{"compound": "amorphous 1:1:4 indium-gallium-zinc oxide", "system": "O atom (bonded to 1 In, 1 Ga and 1 Zn; 3.31 Å from the defect) at an O vacancy holding two H (charge +2; as one H on metal and a hydroxyl; the missing O was bonded to 2 In and 2 Zn; nearest metals In at 1.9 Å, Zn at 2.1 Å, Zn at 2.2 Å, Ga at 3.1 Å and In at 3.2 Å)", "method": "r²SCAN", "remark": "such values missed their lab check; a learned potential made the glass", "C_Q(¹⁷O) [MHz]": 2.53, "asymmetry η_Q of the quadrupole coupling tensor": 0.16}